formula; space group; theory; net moment [μB/atom]
orthorhombic Fe5B2; Cmmm, No. 65; AM05; 1.53